Computed values

[SCAN+rVV10] Ba3HfTi2O9 (P-3m1), neutral Ba vacancy (site 2 of 2), 30-atom cell: net spin moment of the cell = 1.999 μB, largest spin moment on one atom = 0.203 μB
[r2SCAN+rVV10] ZrTiSnS6 (P3m1, #156), neutral Sn interstitial (Sn_i), periodic cell with 36 atoms (remark: doubtful: the moment doesn't fit the electron count, so bands are partly filled on this k-mesh): net spin moment of the cell = 0.666 μB, largest spin moment on one atom = 0.070 μB
[HISS] Fe2B2O5 (P-1, #2), neutral missing O atom (v_O) (site 5 of 5), periodic cell with 36 atoms: net spin moment of the cell = 32 μB, largest spin moment on one atom = 3.601 μB
[r2SCAN+rVV10] Pb2SnBr6 (R-3m, #166), neutral Pb antisite on the Br site (Pb_Br) (site 2 of 3), periodic cell with 36 atoms: net spin moment of the cell = 3 μB
[TM] Mg2InCr3S8 (R-3m, #166), S-site P (P_S) (next to 3 Cr and 1 Mg), substituted fraction x = 1/16 (remark: not the ground state): net spin moment of the cell = 17 μB, largest spin moment on one atom = 2.921 μB
[PBEsol] chalcopyrite CuAlTe2, Cu-site W (W_Cu), substituted fraction x = 1/8: net spin moment of the cell = 1.001 μB, largest spin moment on one atom = 0.410 μB
[HSE06] Ca3Cu2Zn2P4 (P-3m1, #164), P-site Ge (Ge_P) (3-fold site), substituted fraction x = 1/12 (remark: doubtful): net spin moment of the cell = 0.000 μB, largest spin moment on one atom = 0.000 μB
[optB86b-vdW] Ca2YAgSe4 (P2/m), Br substituting for Se (next to 2 Ag, 3 Ca and 1 Y), 1 in 16 (remark: doubtful): net spin moment of the cell = 0.298 μB, largest spin moment on one atom = 0.039 μB
[PBEsol] zinc-blende BeS (F-43m), Pd substituting for Be, 1 in 27 (remark: doubtful: the moment doesn't fit the electron count, so bands are partly filled on this k-mesh): net spin moment of the cell = 1.777 μB, largest spin moment on one atom = 0.616 μB
[r2SCAN] ordered AlP0.25As0.75 (P-4m2, #115), P-site Ge (Ge_P), substituted fraction x = 1/4 (remark: doubtful): net spin moment of the cell = 0.331 μB, largest spin moment on one atom = 0.084 μB
[LDA] Ru5Ir3AgCu (P3m1), Pd substituting for Ir (site 1 of 3), 11.1% Pd (remark: doubtful): net spin moment of the cell = 0.822 μB
[r2SCAN+rVV10] GaAlB2P4 (Pm), neutral P vacancy (site 2 of 4), 64-atom cell: net spin moment of the cell = 1 μB, largest spin moment on one atom = 0.164 μB
[r2SCAN+D3(BJ)] O1-NiO2, O-site P (P_O), substituted fraction x = 1/18: net spin moment of the cell = 1 μB, largest spin moment on one atom = 0.377 μB
[r2SCAN+rVV10] ZrSHCl (R3m), neutral Cl interstitial, 28-atom cell (remark: doubtful: the moment doesn't fit the electron count, so bands are partly filled on this k-mesh): net spin moment of the cell = 0.509 μB, largest spin moment on one atom = 0.101 μB
[r2SCAN+D3(BJ)] La2GeI2 (R-3m), P substituting for Ge, 1 in 7 (remark: doubtful): net spin moment of the cell = 0.462 μB, largest spin moment on one atom = 0.014 μB
[PBEsol] CrRhNi2 (F222, #22), neutral missing Ni atom (v_Ni) (site 2 of 2), periodic cell with 32 atoms (remark: doubtful): net spin moment of the cell = 0.000 μB
[PBEsol] HfNi7Mn8 (Cmmm, #65), mid pair: net spin moment of the cell = 62.15 μB, largest spin moment on one atom = 3.355 μB
[RS-DDH] Cs2ZnP2Se6 (P-1, #2), Se-site I (I_Se) (site 1 of 6), substituted fraction x = 1/24: net spin moment of the cell = 1 μB, largest spin moment on one atom = 0.242 μB
[AM05] Zr2TiGeO8 (I-4), neutral Zr interstitial, 24-atom cell: net spin moment of the cell = 0.000 μB
[PBEsol] C40 CrSi2, Si-site Co (Co_Si), substituted fraction x = 1/18 (remark: doubtful: the moment doesn't fit the electron count, so bands are partly filled on this k-mesh): net spin moment of the cell = 2.852 μB, largest spin moment on one atom = 0.732 μB
[r2SCAN] ordered In0.25Ga0.125Al0.625N (Cm, #8), neutral missing N atom (v_N) (site 8 of 8), periodic cell with 32 atoms (remark: doubtful: the moment doesn't fit the electron count, so bands are partly filled on this k-mesh): net spin moment of the cell = 0.555 μB, largest spin moment on one atom = 0.051 μB
[HLE17] InSnVBr6 (P312), Se substituting for Br, 1 in 18 (remark: doubtful: the moment doesn't fit the electron count, so bands are partly filled on this k-mesh): net spin moment of the cell = 5.237 μB, largest spin moment on one atom = 2.514 μB
[vdW-DF2] ordered In0.5Al0.5P0.5As0.5 (I212121, #24), neutral missing P atom (v_P), periodic cell with 32 atoms (remark: doubtful): net spin moment of the cell = 0.142 μB, largest spin moment on one atom = 0.013 μB
[r2SCAN] ordered Cd0.75Zn0.25S (Amm2, #38), neutral missing Cd atom (v_Cd) (site 1 of 2), periodic cell with 32 atoms (remark: doubtful: the moment doesn't fit the electron count, so bands are partly filled on this k-mesh): net spin moment of the cell = 1.846 μB, largest spin moment on one atom = 0.284 μB